Within PET-OMat-S (machine-learned potential), the (100) face of monoclinic ordered W0.5Mo0.5Ni2 in #12 (7.6 Å film) is found to have a surface energy of 2.49 J/m2.
Within DFT (PBEsol), the (010) face of orthorhombic ordered Sn0.5Ge0.5N in #46 (7.7 Å film) is found to have a surface energy of 1.17 J/m2.
The (111) face of bcc Fe in #229 (4.8 Å film) was studied in RPBE (remark: doubtful: it includes the strain energy of another functional's geometry), where its surface energy equals 2.54 J/m2. In the lab, Fe (Im-3m) shows a mean surface energy of 2.1 J/m² (generally measured just below the melting point).
The (001) face of orthorhombic BaCl2 in #62 (9.4 Å film) was studied in LAK (remark: doubtful: it includes the strain energy of another functional's geometry), where its surface energy equals 0.37 J/m2.